Calculated properties

| Formula | System | Functional | Remark | Result |
|---|---|---|---|---|
| In–P bond cleavage in In(OH)₂(H₂O)-PH₂ (a cluster model of InP) by OH⁻ in aqueous solution | hydrolysis in 1 M etchant with 3 extra explicit solvent waters | PBE0-D3(BJ)/SMD//B3LYP-D4 | this method missed its lab check; the metal has fewer neighbors than in many solids, so may react far more easily than its film; the metal may hold too few waters; ωB97M-V's barriers on metals are below measured ones | Gibbs free energy barrier at 25 °C (largest rise from the reactants or any preceding minimum) 111.6 kJ/mol; log10 of the Eyring rate constant per bond (s⁻¹) at 25 °C and 1 M etchant -6.8 |
| the aqueous cleavage of the Sn-O bond of Sn(OH)3-OSn(OH)3 (a cluster model of SnO2) by acid hydrolysis with H3O⁺ | 3 further explicit waters, etchant at 1 mol/L, hydrolysis | r2SCAN-D4/SMD//B3LYP-D4 | this method missed its lab check; the metal has fewer neighbors than in many solids, so may react far more easily than its film; the metal may hold too few waters; ωB97M-V's barriers on metals are below measured ones; forms with a further bridge, which can be much lower, were left out | Gibbs free energy barrier at 25 °C (largest rise from the reactants or any preceding minimum) 44.6 kJ/mol; log10 of the Eyring rate constant per bond (s⁻¹) at 25 °C and 1 M etchant 5.0 |
| the aqueous cleavage of the Ta-O bond of TaO(OH)2-OTaO(OH)2 (a cluster model of Ta2O5) by HF | 6 further explicit waters, etchant at 1 mol/L, a path on which the metal first binds the new group | LC-ωPBE-D3(BJ)/SMD//B3LYP-D4 | this method missed its lab check; the metal has fewer neighbors than in many solids, so may react far more easily than its film; the metal may hold too few waters; ωB97M-V's barriers on metals are below measured ones; forms with a further bridge, which can be much lower, were left out | Gibbs free energy barrier at 25 °C (largest rise from the reactants or any preceding minimum) 63.3 kJ/mol; log10 of the Eyring rate constant per bond (s⁻¹) at 25 °C and 1 M etchant 1.7 |
| the aqueous cleavage of the Si-N bond of Si(OH)3-NHSiH3 (a cluster model of silicon nitride) by water | 4 further explicit waters, in pure water, an alternative to the lowest path found, associative path | ωB97M-V/C-PCM//B3LYP-D4 | this method missed its lab check; ωB97M-V's Si-N barriers are far below those from measured etch rates | Gibbs free energy barrier at 25 °C (largest rise from the reactants or any preceding minimum) 93.0 kJ/mol |
| the aqueous cleavage of the Si-O bond of Si(CH3)2(OH)-OH (a cluster model of a low-k organosilicate) by water (helped by H3PO4) | 3 further explicit waters, etchant at 1 mol/L, an alternative to the lowest path found, associative path | LC-ωPBE-D3(BJ)/SMD//B3LYP-D4 | this method missed its lab check | Gibbs free energy barrier at 25 °C (largest rise from the reactants or any preceding minimum) 89.6 kJ/mol |
| H₃O⁺-assisted hydrolysis of WO₂(OH)–OWO₂OH (a cluster mimicking WO₃) at the W–O bond in water | hydrolysis in 1 M etchant with 2 extra explicit solvent waters | r2SCAN-D4/SMD//B3LYP-D4 | this method missed its lab check; rough, as its top isn't a saddle; the metal has fewer neighbors than in many solids, so may react far more easily than its film; the metal may hold too few waters; ωB97M-V's barriers on metals are below measured ones; forms with a further bridge, which can be much lower, were left out | Gibbs free energy barrier at 25 °C (largest rise from the reactants or any preceding minimum) 31.3 kJ/mol; log10 of the Eyring rate constant per bond (s⁻¹) at 25 °C and 1 M etchant 7.3 |
| the aqueous cleavage of the Si-O bond of Si(OH)3-OSi(OSiH3)3 (a cluster model of SiO2) by OH⁻ | 3 further explicit waters, etchant at 1 mol/L, associative path | LC-ωPBE-D3(BJ)/SMD//B3LYP-D4 | this method missed its lab check | Gibbs free energy barrier at 25 °C (largest rise from the reactants or any preceding minimum) 54.5 kJ/mol; log10 of the Eyring rate constant per bond (s⁻¹) at 25 °C and 1 M etchant 3.2 |
| SiF₃-SiH₃ + HF₂⁻ + NH₄⁺ (aqueous Si–Si cleavage, Si cluster model) | 1 M pre-complexed etchant, +3 explicit H2O, associative route, alternative to the lowest route found | ωB97M-V/SMD//B3LYP-D4 | this method missed its lab check | Gibbs free energy barrier at 25 °C (largest rise from the reactants or any preceding minimum) 61.7 kJ/mol |
| aqueous H₂O₂/HF oxidation of the Si-H bond, with Si(SiH₃)F₂-H as a cluster model of silicon | multi-step oxidation pathway, 3 extra explicit waters, 1 mol L⁻¹ pre-associated etchant | ωB97M-V/C-PCM//B3LYP-D4 | this method missed its lab check | Gibbs free energy barrier at 25 °C (largest rise from the reactants or any preceding minimum) 92.0 kJ/mol; common logarithm of the transition-state theory (TST) rate per bond per second with 1 molar pre-associated etchant at 25 °C -3.3 |
| Si-O bond breaking by aqueous F⁻ etchant in the SiF₃-OZr(OH)₃ cluster model of Zr silicate | explicit solvation by 3 further H2O, 1 mol dm⁻³ etchant, by an associative mechanism | ωB97M-V/C-PCM//B3LYP-D4 | this method missed its lab check; the metal has fewer neighbors than in many solids, so may react far more easily than its film; the metal may hold too few waters; forms with a further bridge, which can be much lower, were left out | Gibbs free energy barrier at 25 °C (largest rise from the reactants or any preceding minimum) 41.9 kJ/mol; log10 of the Eyring rate constant per bond (s⁻¹) at 25 °C and 1 M etchant 5.4 |
| the aqueous cleavage of the Si-N bond of Si(OPO(OH)2)(OH)2-NHSiH3 (a cluster model of nitride in phosphoric acid) by two HF | 3 further explicit waters, etchant at 1 mol/L, its parts already together, associative path | ωB97M-V/C-PCM//B3LYP-D4 | this method missed its lab check; ωB97M-V's Si-N barriers are far below those from measured etch rates | Gibbs free energy barrier at 25 °C (largest rise from the reactants or any preceding minimum) 33.3 kJ/mol; common logarithm of the transition-state theory (TST) rate per bond per second with 1 molar pre-associated etchant at 25 °C 7.0 |
| breaking of the Ti-O bond in a cluster model of TiO₂, Ti(OH)₃-OTi(OH)₃, on reaction with H₃PO₄ in the aqueous phase | microsolvated by 2 additional H2O, etchant at 1 M, associative route (new group binds the metal first), not the lowest identified | LC-ωPBE-D3(BJ)/SMD//B3LYP-D4 | this method missed its lab check; the metal has fewer neighbors than in many solids, so may react far more easily than its film; the metal may hold too few waters; ωB97M-V's barriers on metals are below measured ones; forms with a further bridge, which can be much lower, were left out | Gibbs free energy barrier at 25 °C (largest rise from the reactants or any preceding minimum) 49.4 kJ/mol |
| H₂PO₄⁻-assisted Si–O hydrolysis step in the aqueous etching of SiO₂ (modeled by the Si(OSiH₃)₃-OH cluster) | explicit solvation by 3 further H2O, 1 mol dm⁻³ etchant, by an associative mechanism | r2SCAN-D4/SMD//B3LYP-D4 | this method missed its lab check | Gibbs free energy barrier at 25 °C (largest rise from the reactants or any preceding minimum) 54.0 kJ/mol; log10 of the Eyring rate constant per bond (s⁻¹) at 25 °C and 1 M etchant 3.3 |
| aqueous reaction Si(NH₂)(OH)₂-NHSiH₃ + F⁻ + NH₄⁺ (Si–N cleavage, silicon nitride cluster model) | 1 M pre-complexed etchant, +3 explicit H2O, associative route, alternative to the lowest route found | LC-ωPBE-D3(BJ)/SMD//B3LYP-D4 | this method missed its lab check; ωB97M-V's Si-N barriers are far below those from measured etch rates | Gibbs free energy barrier at 25 °C (largest rise from the reactants or any preceding minimum) 69.0 kJ/mol |
| breaking of the Y-O bond in a cluster model of Y₂O₃, YCl₂(H₂O)-OY(OH)₂(H₂O), on reaction with HCl in the aqueous phase | 1 M pre-complexed etchant, +3 explicit H2O, new metal-ligand bond forms first | ωB97M-V/C-PCM//B3LYP-D4 | this method missed its lab check; the metal has fewer neighbors than in many solids, so may react far more easily than its film; the metal may hold too few waters; ωB97M-V's barriers on metals are below measured ones; forms with a further bridge, which can be much lower, were left out | Gibbs free energy barrier at 25 °C (largest rise from the reactants or any preceding minimum) 47.2 kJ/mol; common logarithm of the transition-state theory (TST) rate per bond per second with 1 molar pre-associated etchant at 25 °C 4.5 |
| the aqueous cleavage of the Si-N bond of Si(NH2)3-NH2 (a cluster model of silicon nitride) by F⁻ | 2 further explicit waters, etchant at 1 mol/L, associative path | DLPNO-CCSD(T)/CBS//B3LYP-D4 plus ωB97M-V/SMD solvation | this method missed its lab check; ωB97M-V's Si-N barriers are far below those from measured etch rates | Gibbs free energy barrier at 25 °C (largest rise from the reactants or any preceding minimum) 68.8 kJ/mol; log10 of the Eyring rate constant per bond (s⁻¹) at 25 °C and 1 M etchant 0.7 |
| cleavage of the Sc-O bond in Sc(OH)₂(H₂O)-OSi(OH)₃ (a model cluster for Sc silicate) by aqueous HF | microsolvated by 3 additional H2O, etchant at 1 M, associative route (new group binds the metal first), not the lowest identified | ωB97M-V/C-PCM//B3LYP-D4 | this method missed its lab check; the metal has fewer neighbors than in many solids, so may react far more easily than its film; the metal may hold too few waters; ωB97M-V's barriers on metals are below measured ones; forms with a further bridge, which can be much lower, were left out | Gibbs free energy barrier at 25 °C (largest rise from the reactants or any preceding minimum) 61.0 kJ/mol |
| Y–O bond cleavage in YCl₂(H₂O)-OY(OH)₂(H₂O) (a cluster model of Y₂O₃) by HF₂⁻ in aqueous solution | microsolvated by 3 additional H2O, etchant at 1 M, associative route (new group binds the metal first), not the lowest identified | ωB97M-V/SMD//B3LYP-D4 | this method missed its lab check; the metal has fewer neighbors than in many solids, so may react far more easily than its film; the metal may hold too few waters; ωB97M-V's barriers on metals are below measured ones; forms with a further bridge, which can be much lower, were left out | Gibbs free energy barrier at 25 °C (largest rise from the reactants or any preceding minimum) 54.1 kJ/mol |
| water attack on the SiN_x model cluster SiF₃-N(SiH₃)₂ in the aqueous phase with rupture of the Si–N bond | neat H₂O, 6 added explicit H₂O, associative route other than the lowest-lying one located | LC-ωPBE-D3(BJ)/SMD//B3LYP-D4 | this method missed its lab check; ωB97M-V's Si-N barriers are far below those from measured etch rates | Gibbs free energy barrier at 25 °C (largest rise from the reactants or any preceding minimum) 40.7 kJ/mol |
| hydrolytic splitting of the Ge–Ge bond of the Ge model cluster Ge(GeH₃)₂(OH)-GeH₃ in water with the help of H₃PO₄ | with 3 extra explicit water molecules and 1 M etchant, via a direct route with no adduct, other than the lowest route identified | r2SCAN-D4/SMD//B3LYP-D4 | this method missed its lab check; ωB97M-V's barriers for Ge and SiGe are far above those from measured etch rates | Gibbs free energy barrier at 25 °C (largest rise from the reactants or any preceding minimum) 141.6 kJ/mol |
| the aqueous cleavage of the Si-O bond of Si(OH)2-O in the ring Si(OH)2O(SiH2O) (a cluster model of strained SiO2) by OH⁻ | 3 further explicit waters, etchant at 1 mol/L, a second alternative to the lowest path found, associative path | ωB97M-V/C-PCM//B3LYP-D4 | this method missed its lab check | Gibbs free energy barrier at 25 °C (largest rise from the reactants or any preceding minimum) 46.9 kJ/mol |
| wet-etch step in which aqueous HF₂⁻ breaks the SiH-Si dimer backbond of the H-capped Si9 cage cut from Si(100) | explicit solvation by 3 further H2O, 1 mol dm⁻³ etchant, by an associative mechanism | LC-ωPBE-D3(BJ)/SMD//B3LYP-D4 | this method missed its lab check | Gibbs free energy barrier at 25 °C (largest rise from the reactants or any preceding minimum) 124.3 kJ/mol; log10 of the Eyring rate constant per bond (s⁻¹) at 25 °C and 1 M etchant -9.0 |
| aqueous cleavage of the Si-O bond of Si(OH)3-OB(OH)3⁻ (a cluster model of borosilicate glass) by HF with H3PO4 | reactants plus 3 explicit H2O, preformed etchant complex conc. 1 M, associative mechanism | ωB97M-V/C-PCM//B3LYP-D4 | this method missed its lab check | Gibbs free energy barrier at 25 °C (largest rise from the reactants or any preceding minimum) 57.8 kJ/mol; common logarithm of the transition-state theory (TST) rate per bond per second with 1 molar pre-associated etchant at 25 °C 2.7 |
| water-induced Si–Ge bond scission in aqueous SiH₂(GeH₃)-GeH₃ (a molecular model of SiGe) | microsolvated by 4 additional waters, in pure water, direct adduct-free channel | ωB97M-V/C-PCM//B3LYP-D4 | this method missed its lab check; ωB97M-V's barriers for Ge and SiGe are far above those from measured etch rates | Gibbs free energy barrier at 25 °C (largest rise from the reactants or any preceding minimum) 130.6 kJ/mol; base-10 logarithm of the per-bond Eyring rate (s⁻¹) in neat water at 25 °C -10.1 |